Formula & Space group & Functional & Longitudinal speed of sound in a polycrystal [km/s] & Transverse speed of sound in a polycrystal [km/s] & Elastic Debye temperature [K] \\
\hline
W$_2$PdB$_2$ & Immm & DFT-PBEsol & 5.863 & 3.104 & 461.9 \\